Computed values

Q: What does r2SCAN give for Na3SbO(PO4)2 (P2_12_12_1, no. 19)?
A: The electron DOS effective mass is 0.91 m_e, the electron effective density of states (Nc) at 300 K is 2.2e+19 cm⁻³, the energy of the next conduction band above the lowest one is 0.13 eV, the hole density-of-states effective mass is 26 m_e, the 300 K effective density of valence-band states N_V is 3.4e+21 cm⁻³ and the energy spacing of the two uppermost valence bands is 0.00 eV.

Task: estimate the r2SCAN+rVV10 result for Ba3VBS7 (Pnma, no. 62).
Answer: electron DOS effective mass 4.5 m_e, electron effective density of states (Nc) at 300 K 2.4e+20 cm⁻³, energy of the next conduction band above the lowest one 0.00 eV, hole effective mass m_h* 1.3 m_e, hole density-of-states effective mass 3.3 m_e and 300 K effective density of valence-band states N_V 1.5e+20 cm⁻³